DFT results

Formula & Symmetry & System & Functional & Remark & Surface formation energy [J m⁻²] \\
\hline
La2Al2Ge & Cmcm & (100) surface, 6.1 Å film & rMS-RPBEl & doubtful: it includes the strain energy of another functional's geometry & 0.97 \\
β-TiCu$_{4}$(001) surface & - & 6.4 Å film & PET-OMAD-S (machine-learned potential) & - & 2.05 \\